formula; case; theory; remark; core-level C 1s binding-energy shift (relative to C bonded to H, 2 C and Hf in gaseous Hf(MeCp)2Me(OMe), a mean over 4 such atoms) [eV]
(101) face of alpha-cristobalite SiO2 carrying 4.9 hydroxyls per square nanometre as single silanols; "C atom (in C12H14Hf; bonded to H, 2 C and Hf; one of 8 alike) of the adsorbed product of the step O-Hf(MeCp)2(OMe)* + H → O-Hf(MeCp)2* + MeOH (earlier: Hf(MeCp)2Me(OMe) binds at O-H and loses Me as CH4), areal coverage of 0.61 per square nanometer"; HSE06 ΔSCF on r²SCAN+rVV10 geometries; "not checked against measurements; the product may have lower forms"; -0.14